First-principles data

At the HSE06 level, the Cu$_{\mathrm{i}}$–S$_{\mathrm{O}}$ complex in alpha-quartz SiO$_2$ (charge 0, spin 1/2, about C1 symmetry, nucleus: O with 2 Si at 1.61 to 1.63 Å, 3.4 Å from the atom with the most spin) (remark: this charge is never the stable one) shows a smallest-magnitude principal value of the ¹⁷O hyperfine tensor of -8.28 MHz, a ¹⁷O HFC principal value A$_{ii}$ (second largest in magnitude) of -8.50 MHz, a largest-magnitude principal value of the ¹⁷O hyperfine tensor of -16.7 MHz and an A$_{iso}$^core(¹⁷O) of 1.82 MHz.

At the HSE06 ΔSCF on r2SCAN+rVV10 geometries level, a surface Hf atom (bonded to 6 O, and to F of the adsorbate; 1.0 Å below the adsorbate-free surface's top heavy atom; Hf-O 2.00 to 2.36 Å, Hf-adsorbate F 1.97 Å) beside reacted NF3 (split into NO (with O from the slab, on O) and 3 × F (on Hf)) on hydroxylated monoclinic HfO$_2$(001) surface (7.6 bridging OH/nm²) (areal coverage of 0.95 per square nanometer) (remark: its lab check passed, but had no case like this; other products may be lower; less sure for a transition metal in a compound) shows a Hf 4f7/2 binding energy shift relative to the substrate peak of -0.12 eV.

At the HISS level, interstitial F in amorphous Ga-Zn-O with an Ga/Zn atomic ratio of 1/2 (site where it relaxes to a fluoride ion in the -1 charge state, d(F–Zn) = 1.91, 2.11, 2.32 Å, E$_F$ = E$_C$, μ_F = ½E(F$_2$)) (remark: a learned potential made the glass; not checked against measurements; one site in one model) shows a defect formation energy E^f[X^q] for q = -1 of -4.50 eV.

At the rev-vdW-DF2 level, Si$_2$H$_6$* on Co/Si-terminated CoSi(100) bearing 3.2 pre-adsorbed N,N′-dimethylacetamidinate (Me-amd) ligands per nm² (1.56 nm² cell, Me-amd: N,N'-dimethylacetamidinate) (remark: this method missed its lab check on clean surfaces; it may split as it lands; the layer has a lower arrangement that the search missed) shows an adsorbate binding energy (negative = attractive) of -0.97 eV.

At the HSE06 on r2SCAN+rVV10 geometries level, magnesium and tungsten co-doped tetragonal-phase ZrO$_2$ (P42/nmc), at 6.25% and 6.25% of cation sites, respectively (zero stress, one Zr$_{28}$Mg$_2$W$_2$O$_{64}$ special quasirandom structure (SQS)) (remark: the same calculation in r2SCAN+rVV10 missed its lab check; the tetragonal cell is distorted, and is tetragonal only on average) shows an energy relative to the polar orthorhombic Pca2_1 phase of 3.2 meV per formula unit.

According to LAK on r2SCAN geometries, an O atom (bonded to 2 Ga; 2.91 Å from the defect) at an O vacancy with two H 3.4 and 5.8 Å away (charge +2; as one H on metal and a hydroxyl; the missing O was bonded to 2 Ga and 1 Zn; the metals nearest to the vacant site are Ga at 1.7 Å, Ga at 2.0 Å, Zn at 2.2 Å, Ga at 3.3 Å and Zn at 3.4 Å) in amorphous gallium zinc oxide with an atomic Ga:Zn ratio of 2:1 (remark: such values missed their lab check; a learned potential made the glass; includes a lasting rearrangement of the glass) has an electric quadrupole coupling constant C_Q of the O-17 nucleus of -4.97 MHz.

At the HSE06-D3(BJ)//r2SCAN+rVV10 level, the reaction ZrBr4* → Zr vacancy + ZrBr4(g) at a top Zr atom (originally bonded to 6 F) on ZrF$_4$ (β polymorph), ($\bar{1}$11) surface (in-plane supercell area: 1.80 nm2) (remark: not checked against measurements; a state may be metastable) shows a desorption energy of the etching product of 1.23 eV.

According to a collision-limit estimate on CCSD(T)//PBE0-D3(BJ), the gas-phase reaction InMe2(SiH3) → InMe(SiH3) + Me (remark: not checked against measurements) has a common logarithm of an upper bound on the high-pressure-limit rate constant in s⁻¹ at 200 °C of -10.8, a common logarithm of an upper bound on the high-pressure-limit rate constant in s⁻¹ at 300 °C of -5.8 and a common logarithm of an upper bound on the high-pressure-limit rate constant in s⁻¹ at 400 °C of -2.2.